DFT results

HSE06 predicts that AlZrSc [I4mm, No. 107] has an elastic Debye temperature θ<sub>D</sub> of 396.9 K.

PBEsol predicts that TaWZr2C4 [P2/m] (remark: without LO-TO splitting) has a highest Γ-point phonon frequency of 697 cm⁻¹.

LDA gives Sn<sub>2</sub>Cu<sub>2</sub>Ni [P-6m2, No. 187] (+1.2% shear strain between [1-100] and [0001]) a computed band-gap energy of 0.00 eV.

Hartree-Fock+SOC predicts that ScSF [P4/nmm, No. 129] has a computed band-gap energy of 8.64 eV.

HSE06 predicts that MgGaAlSeSTe2 [P1] has a computed band-gap energy of 2.64 eV.

PBEsol predicts that TiGe [P63/mmc] has a basal-plane resistivity due to electron-phonon scattering at 300 K of 21.81 uOhm cm, a phonon-limited electrical resistivity ρ<sub>c</sub> at 300 K of 15.47 uOhm cm, an electron-phonon coupling strength λ of 0.087 and an electronic mean free path at T = 300 K of 21.17 nm. When TiGe (Pnma) is measured, the resistivity is 152.2 μΩ cm (298 K).

r2SCAN predicts that GaPt<sub>2</sub>CaGe [I4mm, No. 107] has a computed band-gap energy of 0.00 eV.

PET-OMat-S (machine-learned potential) gives Cs4Sr4P2BiAs [I4mm] a bulk elastic modulus of 16 GPa.

PBEsol+D3 predicts that Sr<sub>4</sub>Sb<sub>2</sub>O [I4mm, No. 107] (remark: doubtful) has a bulk elastic modulus of 48 GPa.

optB86b-vdW predicts that PtAlLa<sub>2</sub>Ge<sub>2</sub> [Pc, No. 7] (remark: doubtful: it includes the strain energy of another functional's geometry) has an energy relative to the composition-weighted average of LaAlGe and LaPtGe in their I41md forms of 19.70 meV atom⁻¹.

PET-MAD-S 1.6+D3(BJ) (machine-learned potential) predicts that Al<sub>2</sub>BaSe<sub>4</sub> [Cccm, No. 66] has a volume of 28.5 Å^3/atom.

PBEsol gives AlP [P4<sub>2</sub>/mnm, No. 136] (+1.5% biaxial strain in the (100) plane) a computed band-gap energy of 1.48 eV. Experiment gives unstrained AlP (zincblende, F-43m) a band gap of 2.45 eV (298 K, indirect).

HSE06 predicts that TaHf<sub>3</sub>O [Pm-3m, No. 221] has a Poisson's ratio ν<sub>H</sub> in the Hill approximation of 0.262, a polycrystalline longitudinal elastic wave velocity v<sub>l</sub> of 4.664 km s⁻¹, a shear sound speed (polycrystalline) of 2.649 km s⁻¹ and an elastic Debye temperature θ<sub>D</sub> of 337.5 K.

MACE-MPA-0 (machine-learned potential) predicts that Y<sub>3</sub>PBi<sub>2</sub> [P-3m1, No. 164] has an E<sub>form</sub> of -1.11 eV atom⁻¹.

PBEsol+D3(BJ) predicts that MgSr<sub>5</sub>Se<sub>5</sub>S [Cm, No. 8] (remark: doubtful: it includes the strain energy of another functional's geometry) has an energy relative to the composition-weighted average of Sr<sub>5</sub>MgS<sub>6</sub> and Sr<sub>5</sub>MgSe<sub>6</sub> in their C2/m forms of 5.066 meV atom⁻¹.

MACE-MPA-0 (machine-learned potential) predicts that AuLaSrS<sub>3</sub> [Cmcm, No. 63] has a wavenumber of the lowest-lying optical phonon at the Brillouin zone centre (negative if imaginary) of 30.63 cm⁻¹.